B-type Y2O3; r²SCAN+D3(BJ); average electronic part of the relative permittivity: 4.034; isotropically averaged refractive index n(λ → ∞): 2.009 [observed: refractive index = 1.97 (B-type, at 589 nm, only one index listed); Y2O3 (Ia-3): electronic permittivity = 3.7 (from n squared)]
monoclinic AlGaP2O8 (No. 8), using the AlGaV2O8 cell parameters; r²SCAN+D3(BJ); average electronic part of the relative permittivity: 3.541; isotropically averaged refractive index n(λ → ∞): 1.882
tetragonal B2AsP (No. 115), 1/1 superlattice; r²SCAN+D3(BJ)-ATM; average electronic part of the relative permittivity: 9.061; isotropically averaged refractive index n(λ → ∞): 3.010
Sr2HfS4 (Pbam), +1% uniaxial strain along [010], other dimensions held; r²SCAN+D3(BJ); average electronic part of the relative permittivity: 5.350; isotropically averaged refractive index n(λ → ∞): 2.313
monoclinic LuScAu2O6 (No. 10), using the ScGaAu2O6 cell parameters; DFT (r2SCAN) (remark: doubtful); average electronic part of the relative permittivity: 6.176; isotropically averaged refractive index n(λ → ∞): 2.485
KAgF6 (R-3m), at 1.5 GPa; DFT-PBEsol; average electronic part of the relative permittivity: 3.213; isotropically averaged refractive index n(λ → ∞): 1.793
monoclinic HgSbOSe (No. 5); DFT-PBEsol (remark: doubtful: differences from other cells or methods may come from unequal k-meshes, smearings or other settings); average electronic part of the relative permittivity: 12.90
monoclinic Sr6Te4SSe (No. 12); DFT (r2SCAN); average electronic part of the relative permittivity: 5.087; isotropically averaged refractive index n(λ → ∞): 2.256
hexagonal CsCaCO3F (No. 187), using the CsPbCO3F cell parameters; DFT (LDA); average electronic part of the relative permittivity: 2.554; isotropically averaged refractive index n(λ → ∞): 1.598; linear birefringence (e-ray index minus o-ray index): -0.120
orthorhombic RbH2SeI (No. 51); DFT-PBEsol; average electronic part of the relative permittivity: 3.098; isotropically averaged refractive index n(λ → ∞): 1.760
monoclinic Ca2Bi2AlBO8 (No. 8); r²SCAN+D3(BJ); average electronic part of the relative permittivity: 4.007; isotropically averaged refractive index n(λ → ∞): 2.002
cubic ZnTe, shear strain of +4.5% between the [001] and [110] directions; DFT-PBEsol (remark: doubtful); average electronic part of the relative permittivity: 9.115; isotropically averaged refractive index n(λ → ∞): 3.019 [observed: unstrained ZnTe (cubic, F-43m): electronic permittivity = 7.3 (300 K); unstrained ZnTe (zincblende, F-43m): refractive index = 3.06 (single crystal, at 589 nm, 298 K)]
tetragonal FrNa2AsTe4 (No. 121); r²SCAN+D3(BJ) (remark: doubtful); average electronic part of the relative permittivity: 5.457; isotropically averaged refractive index n(λ → ∞): 2.336
Mg2SiTeSe3 (Cm); DFT-PBEsol; average electronic part of the relative permittivity: 5.636; isotropically averaged refractive index n(λ → ∞): 2.374
ScGaBi2S6 (Pm); DFT-PBEsol (remark: doubtful); average electronic part of the relative permittivity: 10.37; isotropically averaged refractive index n(λ → ∞): 3.220
rhombohedral Cd2AlBiO6 (No. 146), using the Mg2AlBiO6 cell parameters; r²SCAN+D4; average electronic part of the relative permittivity: 4.569; isotropically averaged refractive index n(λ → ∞): 2.138
trigonal Ca2MgO3 (No. 164); AK13; average electronic part of the relative permittivity: 3.278; isotropically averaged refractive index n(λ → ∞): 1.810; linear birefringence (e-ray index minus o-ray index): -0.001
Zr3N4 (C2/m); DFT-PBEsol (remark: doubtful); average electronic part of the relative permittivity: 10.86; isotropically averaged refractive index n(λ → ∞): 3.295 [observed: Zr3N4 (phase not stated): refractive index = 3.2]
Na2Li2CaP2 (R-3m), on the lattice of Na2Li2SrP2; DFT-PBEsol (remark: doubtful); average electronic part of the relative permittivity: 8.053; isotropically averaged refractive index n(λ → ∞): 2.838
orthorhombic La3LuS4F4 (No. 44); r²SCAN+D4; average electronic part of the relative permittivity: 5.267; isotropically averaged refractive index n(λ → ∞): 2.295
CuZnHgBS4 (I-4); DFT-PBEsol (remark: doubtful); average electronic part of the relative permittivity: 9.007; isotropically averaged refractive index n(λ → ∞): 3.001
monoclinic Na2LiI3Br6 (No. 12); DFT-PBEsol (remark: doubtful); average electronic part of the relative permittivity: 4.379; isotropically averaged refractive index n(λ → ∞): 2.093
orthorhombic SrPb3Se4 (No. 65); DFT (r2SCAN) (remark: doubtful); average electronic part of the relative permittivity: 11.57; isotropically averaged refractive index n(λ → ∞): 3.401
trigonal GaAl3B2P6 (No. 156); DFT-PBEsol (remark: doubtful); average electronic part of the relative permittivity: 9.659; κl,avg (300 K): 21.18 W/mK; lattice thermal conductivity perpendicular to the c axis at room temperature: 24.94 W/mK; c-axis κ_lat at room temperature: 13.67 W/mK; average κL at room temperature (isotopically pure): 21.46 W/mK; isotropically averaged refractive index n(λ → ∞): 3.108